Calculated properties

Ca<sub>2</sub>Sr<sub>6</sub>NiPd (Amm2)
functional: optB86b-vdW
density of states within about 0.4 eV of the Fermi energy: 0.713 states/eV per atom

ordered Ba<sub>1.5</sub>Sr<sub>1.5</sub>Mg (Immm)
functional: r2SCAN meta-GGA
average volume per atom: 50.5 Å³/atom

Na<sub>3</sub>TeH (Pm-3m)
functional: r2SCAN meta-GGA
longitudinal wave velocity of the polycrystalline aggregate: 4.139 km/s
transverse sound velocity v<sub>t</sub> of the polycrystalline aggregate: 2.562 km/s
Debye temperature from elastic wave velocities: 304.7 K

hexagonal La<sub>2</sub>O<sub>3</sub>
functional: PET-MAD-S 1.6 (machine-learned potential)
G<sub>Hill</sub>: 30.87 GPa
Hill Young's modulus E<sub>H</sub>: 84.87 GPa
Hill-averaged Poisson ratio: 0.375
longitudinal wave velocity of the polycrystalline aggregate: 4.820 km/s
transverse sound velocity v<sub>t</sub> of the polycrystalline aggregate: 2.156 km/s
Debye temperature from elastic wave velocities: 285.6 K
measured: Debye temperature 433 K

YScTe (P4/nmm)
functional: DFT (PBEsol)
bulk elastic modulus: 75 GPa

Y2Pt4InAl (P-3m1)
functional: HSE06 hybrid DFT
calculated energy gap: 0.00 eV

Pb2CdS3 (Imm2), (100) surface, 10.6 Å film
functional: PET-MAD-S 1.6 (machine-learned potential)
γ<sub>surf</sub>: 0.48 J m-2

Ta<sub>5</sub>Nb<sub>2</sub>, (101) slab, about 10 Å thick ({710} on the underlying cubic axes), with Ti for the outermost Ta
functional: r2SCAN meta-GGA
E<sub>vac</sub> − E<sub>F</sub>: 3.50 eV